EuPdIn (Pnma, #62) | DFT-r2SCAN | electrons per atom (filled shells, Eu 5d): 1.6 | band centre from the Fermi level (filled shells, Eu 5d): -2.54 eV | electrons per atom (filled shells, Eu 4f): 6.8 | band centre from the Fermi level (filled shells, Eu 4f): -0.35 eV | electrons per atom (filled shells, Pd 4d): 9.3 | band centre from the Fermi level (filled shells, Pd 4d): -3.07 eV
Ca2RhPt3Ga4 (P-4m2, #115) | DFT-r2SCAN | shear modulus: 30.7 GPa | Young's modulus: 84.6 GPa | Poisson ratio: 0.38 | density: 9.39 g/cm³ | hydrostatic bulk modulus: 117 GPa | universal anisotropy index: 0.32
SrAuZnGa2 (I-4m2, #119) | DFT-r2SCAN | interband ε2 (3 eV): 9.0 | interband ε2 (5 eV): 5.7
PdAlTe4 (C2/m, #12) | r²SCAN+rVV10 | quadrupole coupling size (Al): 2.24 MHz | highest NQR line (Al): 0.635 MHz
K2MoOS3 (Pnma, #62) | r²SCAN+rVV10 | hole mass (along b): 0.99 m_e | hole mass (along a): 2.1 m_e | hole mass (along c): 7.5 m_e
La4CoSn (C2/m, #12) | DFT-r2SCAN | electrons per atom (filled shells, La 5d): 2.3 | band centre from the Fermi level (filled shells, La 5d): -1.55 eV | electrons per atom (filled shells, La 4f): 0.2 | band centre from the Fermi level (filled shells, La 4f): -1.31 eV | electrons per atom (filled shells, Co 3d): 7.9 | band centre from the Fermi level (filled shells, Co 3d): -1.96 eV
Cr4TiSe8 (P-3m1, #164) | DFT-r2SCAN | shear modulus: 35.4 GPa | Young's modulus: 85.6 GPa | Poisson ratio: 0.21 | density: 5.45 g/cm³ | hydrostatic bulk modulus: 47.1 GPa | universal anisotropy index: 0.33
La3CO2 (Fddd, #70) | DFT-r2SCAN | volume: 18.4 Å³ per atom
Hf2CuAl3 (P63/mmc, #194) | DFT-r2SCAN | interband ε2 (0.5 eV): 53 | interband ε2 (0.75 eV): 46 | interband ε2 (1 eV): 34 | interband ε2 (1.25 eV): 25 | interband ε2 (1.5 eV): 23 | interband ε2 (2 eV): 23
PtCuZn3Sn2 (P63/mmc, #194) | DFT-r2SCAN | elastic constant (C11): 144 GPa | elastic constant (C12): 78.1 GPa | elastic constant (C13): 67.9 GPa | elastic constant (C33): 205 GPa | elastic constant (C44): 34.5 GPa
rubidium triborate (RbB3O5) (P212121, #19) | DFT-HSE06 | theoretical band gap: 7.21 eV
AuSbS2 (R-3m) | r²SCAN+rVV10 shifted to the HSE06 gap | theoretical onset above band gap: 1.36 eV | onset of direct absorption at 10 per μm: 2.40 eV | direct absorption at 589 nm: 0.00 per μm | efficiency of an ideal solar cell 0.5 μm thick by direct absorption: 5.0 %
AgHg(CO3)2 (C2/c) | DFT-r2SCAN | mean electron mass: 5.60 electron masses
NaHg2InS4 (I-42m, #121) | r²SCAN+rVV10 | field gradient Vzz (Na): 0.70 ×10²¹ V/m² | field gradient's asymmetry (Na): 0.00 | quadrupole coupling size (Na): 1.75 MHz | highest NQR line (Na): 0.874 MHz | field gradient Vzz (In): -0.22 ×10²¹ V/m² | field gradient's asymmetry (In): 0.00
CoTe2 (P-3m1) | r²SCAN+rVV10 | colour CIELAB (L*): 79 | colour CIELAB (a*): -4 | colour CIELAB (b*): 3 | colour CIELAB (C*): 5
sodium ditellurite (Na2Te2O5) (C2/c, #15) | r²SCAN with spin–orbit coupling | valence spin splitting: 0.00 meV | valence spin splitting coefficient α: 0.00 eV Å | conduction spin splitting: 0.00 meV | conduction spin splitting coefficient α: 0.00 eV Å